| compound | system | functional | remark | result |
|---|---|---|---|---|
| SiGe (F-43m) with Mn on 1.56% of the Ge sites (3.7×10²⁰ cm⁻³) | ordered alloy, periodic array of neutral dopants, at the undoped r2SCAN lattice, no spin-orbit coupling | TASK on r²SCAN geometries | not checked against measurements; its carriers are neither clearly free nor bound; the valence band edge is ill-defined | theoretical mean energy of the majority-spin in-gap impurity band above the valence band maximum 0.28 eV; theoretical lower edge of the majority-spin in-gap impurity band relative to the VBM 0.04 eV; theoretical highest energy of the dopant-induced gap band in the majority spin channel with respect to the VBM 0.49 eV; majority-spin in-gap impurity band (IB) filling factor 5 %; Mn contribution to the majority-spin impurity band in the band gap 21 %; weight of the majority-spin in-gap impurity band on the neighbors of Mn 21 % |
| hydroxylated hexagonal La2O3(0001), with 10.0 OH per nm² | surface O atom (bonded to 2 H and 2 La; donating 2 H bonds to O; 0.3 Å above the adsorbate-free surface's top heavy atom) beside reacted HBr (split into Br (on La) and H (on O)), coverage 0.83 per nm² | r²SCAN ΔSCF on r²SCAN+rVV10 geometries | its lab check passed, but had no case like this; one of several forms of this termination; the surface is metastable, as it has a lower form; other products may be lower; a little less sure, as it converged slowly | BE(O 1s) relative to E_vac of the surface prior to adsorption (single-line experimental calibration) 536.19 eV |
| the reaction POF3* → PF2O* + F* on Pt(111) | - | r²SCAN+rVV10//rev-vdW-DF2 | the same calculation in rev-vdW-DF2 missed its lab check; the saddle is mainly another motion than the bond's breaking | forward activation barrier from the adsorbed reactant 0.59 eV; apparent activation barrier, referenced to the gas-phase reactant 0.13 eV |
| a-HfO2/a-InGaZnO4 stack | Hf atom (bonded to 6 O at 2.01 to 2.23 Å; 2.3 Å from the defect's centre; 0.4 Å into the amorphous HfO2 from the interface) at an O vacancy (charge 0; 0.9 Å into the amorphous InGaZnO4 from the interface) in a stack | hybrid DFT (HSE06) | one small model of the interface | ground-state IAO charge of Hf 1.51 e |
| a single Rh adatom at a B step (with a triangular microfacet) of Au(111) | - | transition-state theory on r²SCAN+rVV10 | this method missed its lab check on barriers; the adatom is metastable, as it's lower once it enters or rearranges the surface; functionals disagree on its spin; the prefactor is assumed, and may be tenfold off; only a scale, as the barrier is under 3 kT | exchange-mediated step-descent rate per path, 25 °C 1.8e+11 s⁻¹; exchange-mediated step-descent rate per path, 100 °C 2.9e+11 s⁻¹; exchange-mediated step-descent rate per path, 250 °C 5.1e+11 s⁻¹; exchange-mediated step-descent rate per path, 400 °C 6.8e+11 s⁻¹ |
| reaction Hf(CH3O)(MeCp)2(CH3)* → Hf(CH3O)(MeCp)2* + CH3* on Si-terminated HfSi(210) (axes b < c < a) | - | RPBE//rev-vdW-DF2 | the reactant is unbound in this method, so this means little | forward activation barrier from the adsorbed reactant 0.69 eV |
| the reaction MoO(OH)I2* → MoO2I2* + H* on Mo(111) | - | harmonic transition-state theory on rev-vdW-DF2 | this method missed its lab check on barriers | 200 °C forward rate constant, log10(k/s⁻¹) 1.8; 300 °C forward rate constant, log10(k/s⁻¹) 3.7; 400 °C forward rate constant, log10(k/s⁻¹) 5.0 |
| β-Si3N4(10-10) with 4.5 NH2 and 4.5 NH per nm² | etch step (*N)2SiF2 + HCl(g) → (*N)SiClF2 + *NH (HCl breaking the Si-N back bond; once the site has reacted with 1 HF), 1.32 nm² cell | HSE06-D3(BJ)//r²SCAN+rVV10 | not checked against measurements; other bonds change too | energy of reaction from isolated reactants to product at the most favorable site sampled -0.72 eV |